Computed values

Within HSE06, ordered Sr0.5Ca0.5AuGa [P-3m1] ([1-100] axis strained uniaxially by -1.5%) is found to have a lowest zone-center optical phonon frequency (negative if imaginary) of 57.21 cm-1.
BSe [R-3m] (+0.8% biaxial strain in the (0001) plane) was studied in r2SCAN+D3(BJ), where its lowest zone-center optical phonon frequency (negative if imaginary) equals 132.1 cm-1, its isotropic average of the lattice thermal conductivity tensor at 300 K equals 70.72 W/m-K, its basal-plane (⊥ c) lattice thermal conductivity at T = 300 K equals 104.4 W/m-K, its c-axis lattice thermal conductivity at 300 K equals 3.371 W/m-K and its Tr(κ_L)/3 at 300 K with zero isotopic mass variance equals 145.2 W/m-K.
KLaS2 [R-3m] (-1.5% uniaxial strain along [1-100]) was studied in r2SCAN, where its lowest zone-center optical phonon frequency (negative if imaginary) equals 95.29 cm-1, its average high-frequency dielectric constant equals 4.362 and its mean long-wavelength refractive index equals 2.088.
ordered Ga0.25Al0.75As0.75Sb0.25 [Cm] (-1.5% biaxial strain in (100), no Poisson relaxation) was studied in r2SCAN, where its lowest zone-center optical phonon frequency (negative if imaginary) equals 58.95 cm-1.